Calculated properties

formula  symmetry  system  method  remark  result
Sr₂IrH₅ (strontium iridium hydride)  I4mm  -  GGA-PBEsol  without LO-TO splitting  highest-frequency Γ mode without LO–TO splitting 1950 cm-1
Sc₄CoAu₂Ga intermetallic  R-3m  -  r²SCAN  -  ρ 8.007 g cm⁻³; average distance from each atom to its closest neighbor 2.789 Å; lattice constant a 4.702 Å; unit cell dimension c 22.83 Å; mean distance d_avg of the 14 nearest atoms from the Au site 3.065 Å
TlVF₈ (thallium vanadium fluoride)  Amm2  constrained to the TlNbF₈ lattice  HSE  -  strong-absorption edge at α = 10 × 10⁴ cm⁻¹ 4.815 eV; reflectivity at 589 nm 6.556 %; optical constant n at 589 nm 1.688; extinction coefficient at 589 nm 0.000; optical constant n at 193 nm 1.836; extinction coefficient at 193 nm 1.003
GaIn₃AlN₅ (gallium indium aluminum nitride)  Imm2  -  mTASK  -  hole effective mass m_h* harmonically averaged over directions 0.323 mₑ
HfB₁₂ (hafnium boride)  Fm-3m  -  HSE  -  density of states N(E) averaged over approximately E_F ± 0.4 eV 0.081 states/eV per atom
InAlWO₆ (indium aluminum tungsten oxide)  P-31c  +2.4% biaxial strain in (11-20), no Poisson relaxation  HSE  -  calculated minimum direct band gap 4.059 eV
SrAuO2  C2/m  -  r2SCAN0  -  calculated minimum direct band gap 4.149 eV
HfTiSnS₆ (hafnium titanium tin sulfide)  R-3  [11-20] axis strained uniaxially by +0.75%  HSE06+D3  -  mean transverse normal strain -0.167 %
BaCaTa₂O₆ (barium calcium tantalum oxide)  P4/mmm  -  MACE-MPA-0 (machine-learned potential)  -  lowest zone-centre optic mode frequency (negative when imaginary) -112.6 cm-1
CrAu₃ intermetallic  P6₃/mmc  parallel magnetic moments  r²SCAN  -  calculated E_g 0.00 eV
NbW₄PtAl₂ intermetallic  Pm  -  r²SCAN  -  volume per atom 15.7 A^3/atom
Y₂Pt₄ZnPb₃ intermetallic  P-4m2  -  LDA (VWN)  -  density of states N(E) averaged over approximately E_F ± 0.2 eV 0.549 states/eV per atom